With r2SCAN+U shifted to the HSE06 gap, we obtain for Fr2MnV2O6Br2 (space group Cmm2, no. 35) a n(0) of 1.87, an ε∞ of 3.48, a real refractive index (589 nm) of 1.92, a double refraction at long wavelengths of 0.075, a refractive-index anisotropy at 589 nm of 0.091 and a νd of 20.
With r²SCAN, we obtain for MnNiIr2 (space group P4/mmm, no. 123) (remark: metallic, and in good metals electrons carry most of the heat) a B/G ratio of 1.83, a longitudinal sound velocity of 5.35 km/s, a transverse sound velocity of 3.01 km/s, an average elastic wave velocity vm of 3.35 km/s, a Debye temperature θD of 424 K and a κ_min of 1.1 W/(m·K).
Calculations on Y2Ru5GeB2 (space group P4/mbm, no. 127) with r²SCAN yield an average imaginary part of the interband relative permittivity (800–2500 nm) of 33.
Calculations on Ca3AuIn3Si2 (space group P-62m, no. 189) with r²SCAN yield a Ca 3d partial density of states at the Fermi level per eV per Ca atom of 0.085, an Au 5d partial density of states at the Fermi level per eV per Au atom of 0.069, an In 5s partial density of states at the Fermi level per eV per In atom of 0.087, an In 5p partial density of states at the Fermi level per eV per In atom of 0.12 and a Si 3p partial density of states at the Fermi level per eV per Si atom of 0.13.
Calculations on KSnP (space group R3m, no. 160) with r2SCAN+rVV10 yield a volume per atom of 29 A^3/atom.
Calculations on Pd5Pt2Au5 (space group C2/m, no. 12) with r²SCAN yield a volume per atom of 16 A^3/atom.
Calculations on BiSn3Se6 (space group P21/m, no. 11) with r2SCAN+rVV10 yield a mean Bader charge on bismuth atoms of 1.04 e, a mean Bader charge on tin atoms of 1.14 e and a mean Bader charge on selenium atoms of -0.74 e.
With r2SCAN+U, we obtain for alpha-lithium hexafluorovanadate(III) a ΔE to next VB (same spin) of 0.00 eV.
Calculations on Pd8GaSi2 (space group C2/m) with r²SCAN yield an interband ε2 at 0.5 eV of 71, an interband ε2 at 0.75 eV of 37, an interband ε2 at 1 eV of 21, an interband ε2 at 1.25 eV of 18, an interband ε2 at 1.5 eV of 17 and an interband ε2 at 2 eV of 18.
With r2SCAN shifted to the HSE06 gap, we obtain for PbHClF2 (space group P21/m, no. 11) an index of refraction along b at a wavelength of 589 nm of 1.89, a n (λ = 589 nm, E nearly ⊥ ab) of 1.93 and a n(589 nm) at 5° from the a axis of 2.02.
Calculations on C6H4BrNO2 (space group P21/c, no. 14) with r2SCAN+rVV10 yield a formation energy of -0.3 eV/atom.
With r²SCAN, we obtain for NdMgNi4H7 (space group F-43m) an unscreened free-carrier plasma energy ħω_p of 1.91 eV, a solar absorptivity of the opaque material of 57 %, a visible light transmission (VLT) through a 10 nm film of 48 % and an average imaginary part of the interband relative permittivity (800–2500 nm) of 18.
Calculations on CsYS4 (space group P4/nbm) with r2SCAN with spin–orbit coupling yield a spin-orbit-induced spin splitting in the valence band of 0.00 meV, a spin-splitting coefficient αVB of 0.00 eV Å, a conduction band spin-splitting energy of 0.00 meV and a linear spin-splitting coefficient of the conduction band of 0.00 eV Å.
Calculations on In2BP3O12 (space group P63/m, no. 176) with r²SCAN yield a mean In Bader volume of 11.6 Å^3, a mean B Bader volume of 1.7 Å^3, a mean P Bader volume of 2.8 Å^3 and a mean O Bader volume of 16.2 Å^3.
Calculations on ScRu2Ge (space group P4/mmm, no. 123) with r²SCAN yield an interband ε2 at 0.5 eV of 37, an interband ε2 at 0.75 eV of 9.6, an interband ε2 at 1 eV of 4.1, an interband ε2 at 1.25 eV of 5.9, an interband ε2 at 1.5 eV of 12 and an interband ε2 at 2 eV of 13.
With r2SCAN+rVV10, we obtain for C6H12N2O4Pd (space group P-1, no. 2) a pressure coefficient of the band gap dE_g/dP of -43.5 meV/GPa, a theoretical volume deformation potential of the band gap aV of 0.74 eV, a theoretical volume deformation potential of the minimum direct band gap of 0.70 eV and a B of 17.1 GPa.